Task: estimate the r2SCAN molecular dynamics result for the recoil ejection of SiCl from the surface of Si(100)-2×1 fully covered by Cl-Si-Si-Cl dimers (COM kick to SiCl along the outward normal, E_recoil = 9.525 eV, 3 Si-Si bonds to slab, group's Si at depth 1.94 Å from topmost atom, A_cell = 1.18 nm², T = 0 K, one run).
Answer: outward z-displacement of SiCl at time 9.72 fs 0.51 Å, outward z-displacement of SiCl at time 20.2 fs 1.01 Å, outward z-displacement of SiCl at time 33.86 fs 1.55 Å, outward z-displacement of SiCl at time 50.64 fs 2.07 Å, outward z-displacement of SiCl at time 69.3 fs 2.55 Å and outward z-displacement of SiCl at time 91.64 fs 3.03 Å